Calculated properties

formula & space group & case & method & remark & result \\
\hline
BaSc₂Si₃O₁₀ & P2₁/m, monoclinic & neutral missing Sc atom, Sc-rich chemical potentials & DFT (r2SCAN) & - & defect formation energy 15.04 eV \\
Ba₃(VO)₂(PO₄)₄ & P1̄, triclinic & missing Ba atom, 2i site at (0.42, 0.79, 0.41) & hybrid DFT (HSE06) & - & (+2/−2) transition level above the valence band 1.27 eV; (+2/−2) transition level below the conduction band 1.95 eV \\
zinc-blende carborundum & - & complex of a C-on-Si antisite and an O-on-C substitution & hybrid DFT (HSE06) & at or just beyond a band edge in HSE06 & (+1/0) donor level above the valence band 2.22 eV; (+1/0) donor level below the conduction band 0.01 eV \\
barium calcium copper oxide BaCaCuO₃ & C2/m, monoclinic & (1 1 1̄)-oriented surface, Ca termination above 2 O & DFT (r2SCAN) & - & theoretical E_gap at the surface 0.73 eV \\
europium zirconium selenide EuZrSe₃ & Pnma, orthorhombic & single aluminum impurity atom & DFT (r2SCAN) & it replaces Zr; with a chemical potential of -3.01 eV for the replaced atom & E_sol relative to the pure solute element -0.90 eV \\
Cu5Sc5O13 & P1 & Cu and Sc on each other's sites, charge: 0 & DFT (r2SCAN) & - & formation energy of a close antisite pair 1.54 eV \\
monoclinic ZrO2 & P21/c & Ge on Zr's site next to interstitial F & PBE0 & Ge_Zr–F_i can rearrange into a lower defect; F_i can rearrange into a lower defect & binding energy of the complex for Ge_Zr× + Fᵢ′ -> (Ge_Zr-Fᵢ)′ (> 0 is attractive) 0.26 eV; binding energy of the complex for Ge_Zr′′ + Fᵢ′ -> (Ge_Zr-Fᵢ)′′′ (> 0 is attractive) -0.02 eV \\
orthorhombic dibarium silicate & - & missing Si atom & r2SCAN with HSE06 band edges & further charges may be stable & zero-phonon line for electron capture in charge state -3 3.24 eV; reorganization energy for electron capture by the q = -3 defect 1.04 eV; ⟨ħω⟩ (e⁻ capture, initial q = -3) 39 meV; lower bound on the HR factor for electron capture at charge -3 26.6; classical barrier for nonradiative electron capture in the -3 charge state 1.15 eV; free-to-bound emission peak (radiative electron capture, initial q = -3) 2.19 eV \\